Computed values

r²SCAN gives CrNi9Al2 (No. 123) an electronic DOS at the Fermi energy of 0.74 per eV per atom.
r2SCAN+rVV10 gives PtAuBi6 (R-3) an electronic DOS at the Fermi energy of 0.44 per eV per atom.
r²SCAN gives Sc6GaBi2 (P-62m) an electronic DOS at the Fermi energy of 0.66 per eV per atom.
r2SCAN+rVV10 gives Y2BiSe (No. 166) an electronic DOS at the Fermi energy of 0.42 per eV per atom.
r²SCAN gives MgCoGa5 (No. 123) an electronic DOS at the Fermi energy of 0.39 per eV per atom.
r²SCAN gives Pd7P (No. 41) an electronic DOS at the Fermi energy of 0.52 per eV per atom.
r2SCAN+rVV10 predicts that Y6CoBi2 (No. 189) has an electronic DOS at the Fermi energy of 0.55 per eV per atom.
r²SCAN predicts that Sc2Co5NiB2 (P4/mbm) has an electronic DOS at the Fermi energy of 0.48 per eV per atom.
r²SCAN gives YMo2Fe2 (No. 139) an electronic DOS at the Fermi energy of 0.78 per eV per atom.
r²SCAN predicts that Ba3Pt8Au (R3m) has an electronic DOS at the Fermi energy of 0.67 per eV per atom.
r²SCAN gives IrGaGe2 (Cmcm) an electronic DOS at the Fermi energy of 0.19 per eV per atom.
r2SCAN+rVV10 predicts that BaBSe3 (C2/m) has an electronic DOS at the Fermi energy of 0.096 per eV per atom.
r²SCAN gives Zr2IrAl (No. 11) an electronic DOS at the Fermi energy of 0.74 per eV per atom.
r²SCAN gives Nb4MnPt5 (No. 123) an electronic DOS at the Fermi energy of 0.42 per eV per atom.
r²SCAN gives V2Cu (No. 11) an electronic DOS at the Fermi energy of 0.64 per eV per atom.
r²SCAN predicts that MgCo2IrC (No. 123) has an electronic DOS at the Fermi energy of 0.28 per eV per atom.